Calculated properties

formula, symmetry, case, functional, remark, result
the reaction SiH3CH3* → SiH2CH3* + H* on Si-terminated MnP-type RhSi(011) (axes b < a < c) precovered with 4.4 PF3 per nm², -, 1.58 nm² cell, harmonic transition-state theory on optB88-vdW//rev-vdW-DF2, the same calculation in rev-vdW-DF2 missed its lab check on clean surfaces' barriers, "log10 of the forward rate constant in s⁻¹ (200 °C) 8.5; log10 of the forward rate constant in s⁻¹ (300 °C) 8.8; log10 of the forward rate constant in s⁻¹ (400 °C) 9.1; log10 of the backward rate constant in s⁻¹ (300 °C, per site at unit coverages) 8.3"
monoclinic (P21/c) HfO2 with Se on 6.25% of the anion sites, -, "stress-free, Hf32O60Se4 cell", LDA, -, mean static permittivity (at fixed strain) 20.4; lowest principal static permittivity (at fixed strain) 17.0; middle principal static permittivity (at fixed strain) 21.1; highest principal static permittivity (at fixed strain) 23.0
Ta at the coincidence interface of Ir(111) with β-Si3N4(0001), -, "substituting on the most open Ir site, one solute atom per 1.60 nm², matched at 25:3 surface cells, rotated by 30°, Si3N4 strained by 3.2% and 3.2%", r²SCAN, "not checked against measurements; an idealized interface, with no sites tried inside the Si3N4", segregation energy from a substitutional site in bulk Ir (negative if bound) 0.12 eV
Si dangling bond (backed by three O) with added NH2 near the interface of SiO2 on Si0.5Ge0.5(001) strained to Si, -, "z = 3.2 Å into amorphous SiO2, with z = 0 at interface 2", HISS, "one site in one model; the site was built around H, so may be tight; a lower structure may be missing; its depth differs with its charge; not checked against measurements", binding energy (positive if bound) relative to a free NH2 radical (charge 0 before and after) 5.09 eV; binding energy (positive if bound) relative to a free NH2 radical (Fermi level at the VBM of Si0.5Ge0.5) 5.09 eV; binding energy (positive if bound) relative to a free NH2 radical (Fermi level at mid-gap of Si0.5Ge0.5) 5.09 eV; binding energy (positive if bound) relative to a free NH2 radical (Fermi level at the CBM of Si0.5Ge0.5) 5.09 eV
ScN, Fm-3m, "in tension along [100], other stresses relaxed", RPBE, past the first instability in r2SCAN, true tensile stress (at 5% tensile strain) 11.3 GPa; true tensile stress (at 7.5% tensile strain) 14.6 GPa; true tensile stress (at 10% tensile strain) 16.9 GPa; true tensile stress (at 12.5% tensile strain) 18.3 GPa; true tensile stress (at 15% tensile strain) 19.0 GPa; true tensile stress (at 17.5% tensile strain) 19.3 GPa
OH-terminated anatase TiO2(001) (4.7 terminal OH nm⁻²), -, "surface O atom (bonded to O and 3 Ti; 1.8 Å below the adsorbate-free surface's top heavy atom) beside reacted F2 (split into 2 × F (on Ti)), coverage = 0.78/nm2", r²SCAN ΔSCF on r²SCAN+rVV10 geometries, "its lab check passed, but had no case like this; the real surface's full reconstruction is left out; other products may be lower", initial-state part of the O 1s shift (relative to the substrate's own line) 2.36 eV
amorphous Ga-Zn oxide (Ga:Zn = 1:1), -, "Ga atom (bonded to 4 O; 3.89 Å from the defect) at interstitial H (charge -1; as H on metal; nearest metals Zn at 1.6 Å, Zn at 1.7 Å, Ga at 3.2 Å, Ga at 3.2 Å and Ga at 3.5 Å)", LAK on r²SCAN geometries, such values missed their lab check; a learned potential made the glass; usually not the lowest form at this charge; includes a lasting rearrangement of the glass, quadrupole coupling C_Q of ⁷¹Ga 15.5 MHz
amorphous In-Ga oxide (In:Ga = 2:1), -, "Ga atom (bonded to 4 O at 1.82 to 1.93 Å), defect-free, quenched sample 4", LAK on r²SCAN geometries, such values missed their lab check; a learned potential made the glass, quadrupole coupling C_Q of ⁷¹Ga -18.1 MHz
film of HfO2 on SiO2-covered Si(001), -, O atom (bonded to 1 Si at 1.66 Å and 2 Hf at 2.14 to 2.44 Å; 1.7 Å from the defect's centre; 0.4 Å into the amorphous HfO2 from the SiO2/HfO2 interface nearest the channel's upper face) at an O vacancy (charge 0; 0.1 Å into the amorphous HfO2 from the SiO2/HfO2 interface nearest the channel's upper face) in a stack, PBEsol ΔSCF on HSE06 geometries, atoms' shifts narrowly missed their lab check; one small model of the interface; includes a wider rearrangement of the stack; atoms move off their sites; a final state kept from drawing electrons into an empty level; includes this model's interface dipole, core-level O 1s binding-energy shift (relative to the mean line inside the amorphous SiO2 on the channel's upper face without the defect) -1.08 eV; initial-state part of the O 1s shift (relative to the mean line inside the amorphous SiO2 on the channel's upper face without the defect) -0.12 eV; final-state (screening) part of the O 1s shift (relative to the mean line inside the amorphous SiO2 on the channel's upper face without the defect) -0.96 eV
diffusion of the W vacancy along the coincidence interface of tetragonal WSi2(110) with N-terminated TiN(111), -, "matched at 4:9 surface cells, rotated by 0.2°, TiN strained by 1.2% and 0.4%", PBEsol, the same calculation in r2SCAN missed its lab check; an idealized interface, "migration barrier (along [-111]) 2.32 eV; migration barrier in the easiest direction minus the bulk's -3.71 eV; migration barrier in the easiest direction minus the bulk's, plus the segregation energy -5.93 eV"
monoclinic HfO2, P21/c, "La on Hf's site next to Nb on Hf's site, charge +2, spin 1, about C1 symmetry, nucleus: Nb with 7 O at 1.87 to 2.27 Å, part of the defect, 7.77 Å from the atom with the most spin", r²SCAN on HSE06 geometries, -, net spin on the atom (in its Voronoi cell) 0.000 electrons
"Ge(100)-(2×1), with one OH and one H on each dimer, and every OH on the same side of the row", -, "I atom (in HISi; bonded to Si) of reacted SiH2I2 (split into H3IO2Si (with H2O2 from the slab, with no bond to the surface), H (on Ge) and I (on Ge)), coverage 0.78 per nm²", PBEsol ΔSCF on r²SCAN+rVV10 geometries, "its lab check passed, but had no case like this; other products may be lower", "core-level I 3d5/2 binding energy (from the vacuum level of the adsorbate-free surface, calibrated to one measured line) 624.83 eV"
NH3 adsorbed on Ir(111) precovered with 1.2 (Cp) per nm², -, 1.61 nm² cell, RPBE//rev-vdW-DF2, the same calculation in rev-vdW-DF2 missed its lab check on clean surfaces; the clean surface's cell may differ in width, change in adsorption energy from the clean surface (positive if weaker) 0.28 eV
bond scission SiH3N(CH3)2* → SiH2N(CH3)2* + H* on Ru/Si-terminated CsCl-structure RuSi(110) bearing 6.2 coadsorbed CO per nm², -, supercell area of 0.97 nm², rev-vdW-DF2, the surface itself rearranges, Si-H distance in the transition state (breaking bond) 3.27 Å; magnitude of the transition state's imaginary frequency (rigid slab) 395 cm-1; net Bader charge on the adsorbate in the transition state -0.33 e; zero-point correction to the forward barrier -0.05 eV
underdense amorphous InGaZnO4 of density 5.24 g/cm³, -, "In atom (neighbours O at 2.07, 2.11, 2.12, 2.15 and 2.17 Å; nearest metal In at 3.24 Å; 4.57 Å from the defect) at an O vacancy holding one H (charge 0; as H on metal; the missing O was bonded to 2 In, 1 Ga and 1 Zn; nearest metals Zn at 1.7 Å, Ga at 1.9 Å, In at 2.3 Å, In at 2.6 Å and In at 3.9 Å)", HSE06 on r²SCAN geometries, a learned potential made the glass; this form is never the stable one in HSE06, net s spin on the atom (in its PAW sphere) 0.003 electrons; net p spin on the atom (in its PAW sphere) 0.001 electrons; net d spin on the atom (in its PAW sphere) 0.001 electrons
amorphous indium-gallium oxide (1:2 In:Ga), -, "Ga atom (neighbours O at 1.87, 1.92, 1.96 and 2.00 Å; H at 1.70 Å; nearest metal In at 3.05 Å; 1.7 Å from the defect) at an O vacancy with one H 2.7 Å away (charge -1; as H on metal; the missing O was bonded to 1 In and 2 Ga; the metals nearest to the vacant site are Ga at 0.8 Å, In at 2.3 Å, Ga at 2.8 Å, Ga at 3.2 Å and Ga at 3.5 Å)", LAK ΔSCF on r²SCAN geometries, "not checked against measurements; a learned potential made the glass; metals trap two of the electrons, and in HSE06 such forms are almost never as stable as charge +1; without the cell's charged background, about 0.2 eV higher per unit of positive charge", core-level Ga 2p binding-energy shift (relative to its element's mean in the defect-free film) -0.30 eV
elemental tantalum, "Im-3m, #229", "vacancy-trapped phosphorus, exposed to PH3 and H2 at 1 bar each, equilibrium vacancy population, compound formation suppressed", r²SCAN, "not checked against measurements; beyond the dilute limit, so only a formal value", log10 of the solubility in P atoms per host atom (100 °C) 10.6; log10 of the solubility in P atoms per host atom (400 °C) 6.7; log10 of the solubility in P atoms per host atom (800 °C) 5.0
buckled-dimer Si0.5Ge0.5(100)p(2×2) surface without adsorbates, -, "O atom (bonded to Mo) of intact adsorbed MoO2Cl2, coverage = 0.82/nm2", r²SCAN on r²SCAN+rVV10 geometries, "one random arrangement of the alloy; at best metastable, as a reacted form is lower", Bader charge of O (ground state) -0.73 e
"GaN(10-10), starting from the clean surface, with 3.0 N per nm² each exchanged for 3 Br", -, "removal of one surface atom as GaBr3(g), 0.99 nm² supercell", rev-vdW-DF2//r²SCAN+rVV10, "not checked against measurements; a rebuilt layer, which a real surface needn't reach; an upper bound", "removal energy (at the easiest site found, with any ligands taken from the surface) 2.45 eV"
a-In–Ga–Zn–O with cation ratio In:Ga:Zn = 3:1:2, -, "O atom (neighbours Ga at 1.88 Å (which has 5 O), Zn at 2.07 Å (5 O), In at 2.08 Å (5 O), Zn at 2.27 Å (5 O); 3.16 Å from the defect) at an O vacancy (charge +2; the missing O was bonded to 3 In; nearest metals In at 2.5 Å, In at 2.6 Å, In at 3.0 Å, Zn at 3.2 Å and Zn at 3.4 Å)", HSE06 ΔSCF on r²SCAN geometries, "not checked against measurements; a learned potential made the glass; without the cell's charged background, about 0.2 eV higher per unit of positive charge", core-level O 1s binding-energy shift (relative to its element's mean in the defect-free film) 0.09 eV
the aqueous cleavage of the Si-O bond of Si(CH2NH2)(OH)2-OSiH3 (a cluster model of a low-k film or a silane's monolayer) by HF with H3O⁺, -, "3 further explicit waters, etchant at 1 mol/L, its parts already together, associative path", ωB97M-V/SMD//B3LYP-D4, this method missed its lab check, continuum solvation part of the Gibbs energy barrier at 25 °C -6.4 kJ/mol; zero-point part of the Gibbs energy barrier at 25 °C 6.4 kJ/mol; thermal enthalpy part of the Gibbs energy barrier at 25 °C -5.2 kJ/mol; entropic (-TΔS) part of the Gibbs energy barrier at 25 °C 11.0 kJ/mol
a-In–Ga–Zn–O with cation ratio In:Ga:Zn = 1:1:2, -, "O atom (bonded to 2 Ga and 1 Zn; 3.02 Å from the defect) at an O vacancy holding one H (charge +1; as H on metal; the missing O was bonded to 2 Ga and 1 Zn; nearest metals Ga at 1.8 Å, Zn at 2.2 Å, Ga at 2.9 Å, Zn at 3.1 Å and Zn at 3.2 Å)", r²SCAN, such values missed their lab check; a learned potential made the glass; includes a lasting rearrangement of the glass, quadrupole coupling C_Q of ¹⁷O 3.79 MHz; field-gradient asymmetry η 0.34
gaseous CFBr2, -, name: dibromofluoromethyl radical, G0W0@ωB97X-D3(BJ)//ωB97X-D3(BJ), not checked against measurements, "binding energy of occupied level 13 (counted from the highest, with levels of like energy grouped) 21.4 eV; binding energy of occupied level 14 (counted from the highest, with levels of like energy grouped) 25.2 eV; binding energy of occupied level 15 (counted from the highest, with levels of like energy grouped) 26.8 eV; binding energy of occupied level 16 (counted from the highest, with levels of like energy grouped) 39.2 eV"
a Si dangling bond (backed by three C) near the interface of nitrided SiO2 on the polar faces of 4H-SiC, -, "0.7 Å into the 4H-SiC from interface 1, the Si face, (0001), of 4H-SiC against nitrided SiO2, total charge 0, reaction: Si-H + NH3 → Si-NH2 + H2", HISS, one path at one site in one model; an end point may not be fully relaxed; not checked against measurements, reverse barrier 0.32 eV
atomic I on Si-terminated PtSi(011) (b < a < c setting) with 5.1 F per nm² preadsorbed, -, supercell area of 1.58 nm², rev-vdW-DF2, -, shortest bond from adsorbate I to surface Pt 2.80 Å
CO⁺ + Ni(CO)2(NH3) + 2e⁻ fragmentation channel of gas-phase Ni(CO)3(NH3) under electron impact, -, -, CCSD(T)//ωB97X-D3(BJ), not checked against measurements; some of this molecule's thresholds have a large triples correction, thermochemical threshold energy at 0 K 15.18 eV
6-layer stack of WS2 in AbA BcB CaC AbA CaC BcB stacking, -, "stacking sequence read from the bottom up, capital letters denote anions", r²SCAN+rVV10, not checked against measurements, mean electrostatic potential at layer 5's atoms minus layer 4's (from the bottom) 54.4 mV; electron transfer upward from layer 4 to layer 5 -1.72 ×10¹² cm⁻²; mean electrostatic potential at layer 6's atoms minus layer 5's (from the bottom) 46.5 mV; electron transfer upward from layer 5 to layer 6 -1.64 ×10¹² cm⁻²
the reaction H2* → 2 H* on Mo(110) precovered with 1.7 acac per nm², -, "1.75 nm² cell, acac: acetylacetonate", optB88-vdW//rev-vdW-DF2, the same calculation in rev-vdW-DF2 missed its lab check on clean surfaces' barriers; the search may have missed a lower arrangement of the layer; the clean surface's cell may differ in width, "energy of the transition state less that on the clean surface, both relative to the gas 0.03 eV"
monoclinic ZrO2(010) sandwiched between TiN(001) electrodes with an excess of 5.5 O atoms/nm², -, "Ti atom (bonded to 1 O at 1.96 Å, 5 N at 2.02 to 2.35 Å and 1 F at 2.08 Å; bonded to the added F; in the electrode's outer plane) at F on O's site (2.0 Å into the monoclinic ZrO2(010) from the electrode's outer plane) in a stack", PBEsol ΔSCF on r²SCAN geometries, atoms' shifts narrowly missed their lab check; one small model of the interface, "core-level Ti 2p3/2 binding energy (from the Fermi level, calibrated to one measured line) 456.52 eV; core-level Ti 2p binding-energy shift (relative to the mean line inside the electrode without the defect) 1.03 eV; initial-state part of the Ti 2p shift (relative to the mean line inside the electrode without the defect) 1.13 eV; final-state (screening) part of the Ti 2p shift (relative to the mean line inside the electrode without the defect) -0.10 eV"
amorphous In2O3, -, "In atom (bonded to 6 O; 3.30 Å from the defect) at an O vacancy holding one H (charge +1; as H on metal; the missing O was bonded to 4 In; nearest metals In at 2.3 Å, In at 2.4 Å, In at 2.5 Å, In at 2.5 Å and In at 3.0 Å)", HSE06 on r²SCAN geometries, "such values missed their lab check, which had only other elements; a learned potential made the glass", quadrupole coupling C_Q of ¹¹⁵In -331 MHz
an O vacancy near the interface of SiO2 on Si(111), -, "5.3 Å into the amorphous SiO2 from interface 1, at a site bonded to 2 Si", TASK, one site in one model; shallow levels aren't counted, stable charge across the gap of Si 0.00 e
amorphous In-Zn oxide (In:Zn = 5:1), -, "In atom (bonded to 5 O at 2.10 to 2.23 Å), defect-free, quenched sample 3", r²SCAN with semicore states, "such values missed their lab check, which had only other elements; a learned potential made the glass", quadrupole coupling C_Q of ¹¹⁵In 161 MHz